Computed values

[DFT (PBEsol)] tetragonal TiNbTaAl5 (space group P4/mmm): phonon-limited resistivity at 300 K = 18 μΩ cm
[DFT (PBEsol)] rock-salt ZrC (space group Fm-3m), +2.25% shear strain between [110] and [001]: phonon-limited resistivity at 300 K = 16 μΩ cm; vs lab value: unstrained ZrC (Fm-3m): resistivity 70 μΩ cm (298 K)